DFT results

[ωB97M-V/SMD//B3LYP-D4] aqueous B(OH)2-OSi(OH)3 + H2O reaction (B-O cleavage, borosilicate glass cluster model), 3 additional explicit water molecules, pure water, associative mechanism (remark: this method missed its lab check): Gibbs free energy barrier at 25 °C (largest rise from the reactants or any preceding minimum) = 55.4 kJ/mol, log10 of the reaction rate per bond in 1/s from the Eyring equation for pure water at 25 °C = 3.1